First-principles data

r²SCAN gives ZrPd6Cu5 intermetallic (space group No. 65) a mean Zr Bader volume of 12.0 Å3, a mean Pd Bader volume of 16.4 Å3 and a mean Cu Bader volume of 11.6 Å3.
r²SCAN predicts that Y4Pt3Au (space group Pmm2) has a mean Y Bader volume of 15.3 Å3, a mean Pt Bader volume of 29.8 Å3 and a mean Au Bader volume of 29.6 Å3.
r²SCAN+U+rVV10 predicts that the rubidium sodium manganese iodide RbNa2MnI6 (space group No. 1) has a mean Rb Bader volume of 30.5 Å3, a mean Na Bader volume of 10.5 Å3, a mean Mn Bader volume of 14.3 Å3 and a mean I Bader volume of 53.1 Å3.
r²SCAN gives Ni6Rh5Pt intermetallic (space group No. 71) a mean Ni Bader volume of 10.4 Å3, a mean Rh Bader volume of 14.4 Å3 and a mean Pt Bader volume of 16.5 Å3.
r²SCAN gives Nb6VW intermetallic (space group No. 38) a mean Nb Bader volume of 17.2 Å3, a mean V Bader volume of 13.6 Å3 and a mean W Bader volume of 21.5 Å3.
r²SCAN predicts that Fe2Co3Pt4 intermetallic (space group No. 12) has a mean Fe Bader volume of 10.0 Å3, a mean Co Bader volume of 10.5 Å3 and a mean Pt Bader volume of 17.3 Å3.
r²SCAN gives GaNaO6Te2 (space group No. 61) a mean Na Bader volume of 8.8 Å3, a mean Ga Bader volume of 7.0 Å3, a mean Te Bader volume of 17.1 Å3 and a mean O Bader volume of 14.3 Å3.
r²SCAN gives HfTiNb intermetallic (space group No. 12) a mean Hf Bader volume of 19.3 Å3, a mean Ti Bader volume of 14.2 Å3 and a mean Nb Bader volume of 24.3 Å3.
r²SCAN+U gives the lead copper plutonium oxide Pb2CuPuO8 (space group No. 12) a mean Pb Bader volume of 14.7 Å3, a mean Cu Bader volume of 10.4 Å3, a mean Pu Bader volume of 13.8 Å3 and a mean O Bader volume of 14.1 Å3.
r²SCAN predicts that the calcium palladium silicide CaPdSi (space group No. 62) has a mean Ca Bader volume of 13.1 Å3, a mean Pd Bader volume of 23.6 Å3 and a mean Si Bader volume of 20.1 Å3.
r²SCAN predicts that ThCoGa4 (space group Cmcm) has a mean Th Bader volume of 22.4 Å3, a mean Co Bader volume of 14.3 Å3 and a mean Ga Bader volume of 17.3 Å3.
r²SCAN gives Nb2WMo6 intermetallic (space group No. 12) a mean Nb Bader volume of 14.3 Å3, a mean W Bader volume of 17.9 Å3 and a mean Mo Bader volume of 16.4 Å3.